Crystal, Space group, Method, R2SCAN gap without the coupling [eV]
orthorhombic PN4H8Cl, Pbcn, DFT (r2SCAN), 5.53